Computed values

Q: What does LAK + Boltzmann transport with a constant mean free path give for silver subfluoride (Ag2F) (space group P-3m1) (r2SCAN structure) (remark: not checked against measurements)?
A: The three-axis average of the transverse orbital MR at a field-mean free path product of 100 T nm is 0.13 %, the three-axis average of the transverse orbital MR at a field-mean free path product of 1000 T nm is 11 %, the ordinary (orbital) longitudinal magnetoresistance averaged over three axes at a field–mean-free-path product of 100 T nm is 0.029 % and the ordinary (orbital) longitudinal magnetoresistance averaged over three axes at a field–mean-free-path product of 1000 T nm is 2.3 %.